crystal	symmetry	case	measured	method	remark	result
monoclinic TaW2Mo4 intermetallic	Cm, No. 8	-	-	PET-OMAD-S (machine-learned potential)	-	incompressibility 259 GPa
tetragonal Ti2GeO6	P42/mnm, No. 136	(001)-oriented surface, 4.4 Å thin film	-	LDA+U	-	calculated Eg 1.53 eV
TiCuAl4	I4/mmm	Hf substituting for Ti, 1 in 4	-	HSE	-	DOS within ~0.4 eV of EF 0.582 states/eV per atom
tetragonal MnO2 (manganese oxide)	I4/m, No. 87	(110)-oriented surface, 6.9 Å thin film	-	HISS	not the ground state	magnetization M 1.00 μB/atom
RhZn8	I4/mmm	-	-	r²SCAN-L	-	DOS within ~0.2 eV of EF 0.260 states/eV per atom
Hg2Zn3S4Se	Cm	(010) surface, 5.9 Å film	-	HSE	-	calculated direct gap Eg,dir 2.525 eV
tetragonal Ta2MnRu intermetallic	P4/mmm, No. 123	(110)-oriented surface, 8.7 Å thin film	-	LDA (VWN)	doubtful: it includes the strain energy of another functional's geometry	γ_surf 2.83 J m⁻²
monoclinic In2Ga3Al2N7 (indium gallium aluminum nitride)	Cm, No. 8	C-on-N substitution (next to 3 Al and 1 Ga), 1-in-21 replacement	-	TASK	-	M_tot per cell 1 Bohr magnetons; max. atomic spin moment ms 0.352 Bohr magnetons
cubic CaO2 (calcium oxide)	Pa-3, No. 205	-	-	SevenNet-l3i5 (machine-learned potential)	-	volume per atom 13.6 Å³/atom
trigonal Zn2CdSe2Te	P3m1, No. 156	-	-	GGA-PBEsol	-	electron effective mass 0.07 m₀
trigonal Mo3TiC2N2	P3m1, No. 156	Si-on-C substitution (next to 3 Mo and 3 Ti), 1-in-8 replacement	-	GGA-PBEsol	-	energy of substitution 2.30 eV
tetragonal Nb2Sn intermetallic	I4/mmm, No. 139	(001)-oriented surface, 18.1 Å thin film	-	GGA-PBEsol	-	DOS within ~0.2 eV of EF 0.876 states/eV per atom
tetragonal ordered In0.8Al0.2P0.2As0.8	I-4m2, No. 119	(100)-oriented surface, 8.4 Å thin film	-	HISS	-	calculated direct gap Eg,dir 2.005 eV
tetragonal Ni2InSnBi2 intermetallic	P42/mcm, No. 132	-	-	GGA-PBEsol	-	volume per atom 21.6 Å³/atom
hexagonal Sc4GeC2Bi	P-6m2, No. 187	neutral C vacancy, 32-site supercell	-	GGA-PBEsol	-	DOS within ~0.4 eV of EF 0.399 states/eV per atom
hexagonal Mn4AlSnC2 (manganese aluminum tin carbide)	P-6m2, No. 187	-	-	r²SCAN	not the ground state	DOS within ~0.4 eV of EF 0.494 states/eV per atom; spin polarisation of the electronic states near the Fermi level -35.17 %; max. atomic spin moment ms 2.716 Bohr magnetons
In4GaNAs4	I-4	-	-	PET-OMat-S (machine-learned potential)	-	softest optical mode frequency at q = 0 (negative if unstable) 58.52 cm-1
orthorhombic Zr2CuP (zirconium copper phosphide)	Amm2, No. 38	Ag-on-Cu substitution, 1-in-7 replacement	-	r²SCAN	-	lattice parameter along the a axis 3.689 Å; cell parameter along the b axis 3.733 Å; unit cell dimension c 10.07 Å; average distance from the dopant site to its 2 nearest neighbors 2.499 Å; volumetric strain based on volume per atom 1.451 %
K2NiO2	I4/mmm	(110) surface, 5.5 Å film	-	LDA+U	-	magnetization M 0.40 μB/atom
rhombohedral Pt3Sn4 intermetallic	R-3m, No. 166	-	-	GGA-PBEsol	-	incompressibility 126 GPa
trigonal TaHfCN	P3m1, No. 156	(11-20)-oriented surface, 6.2 Å thin film	-	r²SCAN	-	γ_surf 3.18 J m⁻²
monoclinic Pt4SrSb4P2	Cc, No. 9	-	-	TPSS	doubtful: it includes the strain energy of another functional's geometry	alloy formation enthalpy from the C2/c parent compounds SrPt4Sb6 and SrPt4P6 42.42 meV atom⁻¹
α-As2Te3	-	-	a = 14.4 Å (300 K, on the paper's own axes), density 6 g/cm³ (300 K)	r²SCAN+D3(BJ)	-	lattice parameter along the a axis 14.55 Å; cell parameter along the b axis 4.019 Å; unit cell dimension c 9.955 Å; D_calc 6.099 g/cm3; nearest-neighbor distance averaged over all atoms 2.707 Å; lattice angle β of the conventional cell 95.05 deg
BaCu2Si	R-3m	-	-	r²SCAN	-	DOS within ~0.4 eV of EF 0.405 states/eV per atom
rhombohedral Ba4IrO6 (barium iridium oxide)	R-3c, No. 167	Sb-on-Ir substitution, 1-in-4 replacement	-	r²SCAN	-	lattice parameter along the a axis 10.27 Å; unit cell dimension c 12.69 Å; average distance from the dopant site to its 6 nearest neighbors 2.032 Å; volumetric strain based on volume per atom 1.016 %
tetragonal NaPdTl2F6 (sodium palladium thallium fluoride)	I4/mmm, No. 139	neutral F self-interstitial, 30-atom simulation cell, with respect to the elemental phases	-	HSE	doubtful: it includes the strain energy of another functional's geometry	ΔEf -1.85 eV
orthorhombic CsRbPdSe2 (cesium rubidium palladium selenide)	Imm2, No. 44	(100)-oriented surface, 7.6 Å thin film	-	HISS	-	electron affinity (EA) 1.86 eV
triclinic NiCa2Te4O10Cl2	P-1, No. 2	neutral Cl self-interstitial, 38-atom simulation cell, with respect to the elemental phases	-	r²SCAN	doubtful: it includes the strain energy of another functional's geometry	ΔEf 1.72 eV
orthorhombic MgB4 (magnesium boride)	Pnma, No. 62	Pb-on-B substitution (4-fold site), 1-in-32 replacement	-	r²SCAN+SOC	-	calculated occupied-unoccupied gap 0.000 eV
monoclinic ordered LiAlSe1.5S0.5	C2, No. 5	-	-	BEEF-vdW	-	calculated Eg 3.29 eV
Si2C	I-4m2	(100) surface, 6.5 Å film	-	LDA	doubtful: the k-mesh, or the interpolation on it, may be too coarse	electron work function 4.67 eV
tetragonal Mn3B2 (manganese boride)	P4/mbm, No. 127	(101)-oriented surface, 3.8 Å thin film	-	HSE	doubtful	electron work function 4.11 eV